Formula	Space group	System	Functional	Remark	Result
ThLaCN	P4/nmm, tetragonal	(001)-oriented surface	DFT (r2SCAN)	-	specific surface energy 0.53 J m-2
Al3Ni4Y2	Cmce, orthorhombic	-	DFT (r2SCAN)	-	ΔH_f -0.56 eV/atom
HfZrTiN3	P3112	-	DFT (r2SCAN)	-	bulk modulus B 250 GPa
Ti3Cu2O7	P-1, triclinic	-	r2SCAN+U	-	average volume per atom 12.3 Å³ per atom
Mn2SbTe	P-6m2, hexagonal	-	DFT (r2SCAN)	the magnetic order is undecided	magnetic moment 0.00 Bohr magnetons per atom
GaInTi6	P-6m2, hexagonal	-	DFT (r2SCAN)	-	modulus of rigidity 36 GPa; Young's modulus 98 GPa
Nb4Hf3Sr2Ba2O15	P4/mbm, tetragonal	(001)-oriented surface	DFT (r2SCAN)	-	specific surface energy 1.07 J m-2
RuPb14KO16	P4mm, tetragonal	-	r2SCAN+rVV10	-	ΔH_f -1.23 eV/atom
Al2Tl2Cd2Ti9C5	P-6m2, hexagonal	-	r2SCAN+rVV10	-	D_calc 6.61 g/cm3; ΔE vs. competing phases 18 meV atom⁻¹; E_coh per atom 5.58 eV/atom; Fermi-level density of states 0.34 per eV per atom
Ir3RuTe8	P-3m1, trigonal	(0001)-oriented surface	DFT (r2SCAN)	-	workfunction 5.02 eV
GaMo2Ta	P4/nmm, tetragonal	-	DFT (PBEsol)	-	modulus of rigidity 59 GPa; Young's modulus 160 GPa
Fe17V2O48P11	P1, triclinic	-	r2SCAN+U	-	bulk modulus B 95 GPa
Cd12Hg5GeSe6S12	Cm, monoclinic	-	r2SCAN+rVV10	-	D_calc 5.82 g/cm3; ΔE vs. competing phases 57 meV atom⁻¹; E_coh per atom 2.69 eV/atom
Ta	Cmmm, orthorhombic	-	DFT (r2SCAN)	-	ΔH_f 0.02 eV/atom
Mo2Rh	P21/m	-	DFT (r2SCAN)	-	magnetic moment 0.00 Bohr magnetons per atom
La12Nb3ReO28	Pm	-	hybrid DFT (HSE06)	-	average volume per atom 15.0 Å³ per atom
GdSiPN4	I-4, tetragonal	-	DFT (r2SCAN)	the magnetic order is undecided	magnetic moment 1.00 Bohr magnetons per atom
Dy2NaRbO4	R-3m, rhombohedral	-	hybrid DFT (HSE06)	4f levels left out	computed minimum direct energy gap 5.50 eV; computed E_gap with SO coupling 5.32 eV
IrLaK3O6	R-3c, rhombohedral	-	DFT (PBEsol)	-	magnetic moment 0.00 Bohr magnetons per atom
AlKP2	P212121, orthorhombic	-	hybrid DFT (HSE06)	-	magnetic moment 0.00 Bohr magnetons per atom
Zr30BeIn4Bi18N	P31m	(10-12) surface	DFT (PBEsol)	-	specific surface energy 1.34 J m-2
AlGaMg2As2Te2	Pm, monoclinic	-	r2SCAN+rVV10	-	D_calc 4.19 g/cm3; ΔE vs. competing phases 107 meV atom⁻¹; E_coh per atom 3.36 eV/atom
CuCa2O2I2	P4/mnc, tetragonal	-	r2SCAN+U+rVV10	-	D_calc 4.56 g/cm3; ΔE vs. competing phases 22 meV atom⁻¹
Pt27Ni3Mg10	I4/m, tetragonal	-	DFT (r2SCAN)	the magnetic order is undecided	magnetic moment 0.09 Bohr magnetons per atom
Ti4Os5Ge	P21/m	(10-1) surface	DFT (r2SCAN)	-	workfunction 3.90 eV
Cd3Hg2Au4	I4/mmm, tetragonal	(001)-oriented surface	RPBE	relaxed again to a volume 9% larger than its try's	RPBE ΔE_ads(*O) 2.33 eV; energy of adsorption of OOH (GGA-RPBE) 4.17 eV; DFT-RPBE adsorption energy of atomic oxygen minus that of OOH -1.84 eV
Ca2YMg2Ge2O12As	I41/acd, tetragonal	-	DFT (r2SCAN)	-	ΔH_f -2.68 eV/atom
Pt3Ni2Mn	Cmmm, orthorhombic	(131)-oriented surface	DFT (r2SCAN)	-	specific surface energy 1.81 J m-2
Ti3InN2	P63/mmc, hexagonal	-	DFT (r2SCAN)	-	computed VBM–CBM gap 0.00 eV
AgCd3Te4	I-42m	-	r2SCAN+rVV10	-	bulk modulus B 43 GPa
Ti5ZnSb2	I4/mcm	-	r2SCAN+rVV10	-	average volume per atom 17.4 Å³ per atom
Rh2Li3NaO6	C2/m, monoclinic	(131)-oriented surface	DFT (r2SCAN)	-	workfunction 4.43 eV